Q: What does HSE06 + SOC give for free holes in CuAlSeS (I2_12_12_1)?
A: The thermoelectric power (TEP) at 300 K with doping of 1e+18 per cubic centimetre is 545 uV/K, the thermoelectric power (TEP) at 300 K with doping of 1e+19 per cubic centimetre is 352 uV/K, the thermoelectric power (TEP) at 300 K with doping of 1e+20 per cubic centimetre is 192 uV/K and the thermoelectric power (TEP) at 300 K with doping of 1e+21 per cubic centimetre is 103 uV/K.

Q: What does r²SCAN+U give for MoO(SO4) (P-1) (at 300 K)?
A: The % of heat-carrying phonon scattering from 4ph processes is 8 and the percentage of lattice thermal conductivity from wave-like tunnelling is 5.

Task: estimate the r²SCAN+rVV10 with HSE06 band edges result for the scandium disilicate (010) (C2/m)/lead sulfide (111) (Fm-3m) heterojunction (remark: this method missed its lab check).
Answer: conduction band discontinuity ΔEc (positive if higher in the film) 2.52 eV

Q: What does r²SCAN+rVV10 give for BaAuSbSe3 (P2_1/m)?
A: The Vzz(Au) is -8.58 ×10²¹ V/m² and the asymmetry parameter of the electric field gradient at Au is 0.62.

Task: estimate the r²SCAN + SOC result for Nb3Mn2Fe (P4/mmm).
Answer: magnetocrystalline anisotropy constant 0.19 MJ/m³ and E_MCA 0.10 meV per magnetic atom

Task: estimate the r²SCAN + SOC result for Cr2Ni3Rh4 (C2/m).
Answer: magnetocrystalline anisotropy constant 0.12 MJ/m³ and E_MCA 0.017 meV per magnetic atom

Q: What does DFT-r2SCAN give for BaCa2LaNi (P4/mmm)?
A: The net magnetic moment μ is 0.00 μB/atom.

Task: estimate the DFT-r2SCAN result for ScCoIr2B2 (Cmmm).
Answer: Vzz(B) -0.31 ×10²¹ V/m², asymmetry parameter of the electric field gradient at B 0.21, absolute value of the nuclear quadrupole coupling constant of boron 0.305 MHz and highest nuclear quadrupole resonance frequency of boron 0.154 MHz

Q: What does DFT-r2SCAN give for Ta3Nb2Ir (Cmmm)?
A: The Vzz(Ir) is -14.9 ×10²¹ V/m², the asymmetry parameter of the electric field gradient at Ir is 0.14, the absolute value of the nuclear quadrupole coupling constant of iridium is 294 MHz and the highest nuclear quadrupole resonance frequency of iridium is 148 MHz.

Q: What does DFT-HSE06 give for a substitutional Cu impurity at the La site in a-La2O3 (mean over sites) (remark: this method missed its lab check; a learned potential made the glass; only 1 of 4 sites gave a value)?
A: The vertical defect level above Ev, charge state -1 to 0 is -0.11 eV and the -1 → 0 charge transition level below the conduction band bottom, atoms fixed in the relaxed structure of charge state -1 is 5.03 eV.

Q: What does HSE06 + SOC give for the interface of gallium antimonide with InSb0.3125As0.6875 on a (001) GaSb substrate?
A: The conduction band discontinuity ΔEc (positive if higher in the second layer) is -0.728 eV and the computed bandgap of the second layer is 0.097 eV.

Task: estimate the DFT-r2SCAN result for EuPaIr2 (Pmmn).
Answer: Vzz(Ir) -40.6 ×10²¹ V/m² and asymmetry parameter of the electric field gradient at Ir 0.08

Q: What does DFT-r2SCAN give for CuAuGa (P42/mmc)?
A: The absolute value of the nuclear quadrupole coupling constant of gold is 427 MHz and the highest nuclear quadrupole resonance frequency of gold is 216 MHz.

Q: What does r²SCAN+rVV10 with HSE06 band edges give for a substitutional Gd impurity at the Hf site in hafnium disulphide (HfS2) (R-3m) (in the growth that favours it most)?
A: The defect formation energy at the valence band maximum (q = -1) is 2.15 eV.

Task: estimate the DFT-r2SCAN result for filled skutterudite ThFe4P12 (at 600 K).
Answer: median free path ℓ of the phonons that carry heat 18 nm

Q: What does DFT-r2SCAN give for gold-197 Mössbauer spectra of ZrPtAu (Cmcm)?
A: The electric quadrupole splitting at the gold nucleus is -1.43 mm/s, the Vzz(Au) is -13.4 ×10²¹ V/m² and the asymmetry parameter of the electric field gradient at Au is 0.11.

Q: What does r²SCAN with HSE06 band edges give for vanadium disilicide/CdZnTe2(001) (remark: this method failed a lab check: a barrier's change between two contacts on one III–V crystal; this method failed a lab check: a barrier's change between two nitrides or other such compounds on Si or Ge)?
A: The hole barrier height is 0.53 eV.

Task: estimate the r²SCAN with HSE06 band edges result for a substitutional Ta impurity at the Hf site in Ba3HfF10 (Cmcm).
Answer: charge-state transition level (0/−) under the CBM 0.50 eV

Task: estimate the DFT-r2SCAN result for Ac2IrHg (R-3m).
Answer: Vzz(Hg) -7.27 ×10²¹ V/m², asymmetry parameter of the electric field gradient at Hg 0.00, absolute value of the nuclear quadrupole coupling constant of mercury 68.0 MHz and highest nuclear quadrupole resonance frequency of mercury 34.0 MHz

Task: estimate the r²SCAN with HSE06 band edges result for a substitutional Nb impurity at the Zr site in Sr2ZrO4 (Pbam).
Answer: classical activation barrier to radiationless hole capture at a centre of charge 0 1.47 eV

Q: What does r²SCAN with HSE06 band edges give for Nb on Hf's site in Na5Hf2F13 (C2/m)?
A: The classical activation barrier to radiationless hole capture at a centre of charge 0 is 2.34 eV.

Task: estimate the r²SCAN + SOC result for HfFeRhSn (F-43m).
Answer: local orbital moment on Fe for spin quantisation along the a axis 0.049 μ_B and local orbital moment on Rh for spin quantisation along the a axis 0.006 μ_B

Task: estimate the HSE06 + SOC result for free holes in Sc2GeO5 (C2/c).
Answer: maximum S²σ/τ at 300 K 9.8 ×10¹⁰ W/(m K² s), maximum S²σ/τ at 600 K 11 ×10¹⁰ W/(m K² s) and maximum S²σ/τ at 900 K 11 ×10¹⁰ W/(m K² s)

Task: estimate the r²SCAN+rVV10 result for gold-197 Mössbauer spectra of AuAsTe (P-1).
Answer: electric quadrupole splitting at the gold nucleus 3.34 mm/s, Vzz(Au) 29.2 ×10²¹ V/m² and asymmetry parameter of the electric field gradient at Au 0.69